Computed values

Crystal	Case	Theory	Remark	d_max(Ar) below the top atom of the target (negative above it) [Å]	Greatest recoil energy of any of the slab's atoms [eV]
clean m-HfO2(-111)	one impact of a neutral 25 eV Ar atom, incident along the normal, aimed at a point 0.1 Å from the highest Hf atom, on a line that passes 1.69 Å from O at the top and 0.10 Å from Hf 0.9 Å below the top, slab at 0 K	PBEsol molecular dynamics	not checked against measurements; one trajectory, not a mean	-0.60	11.22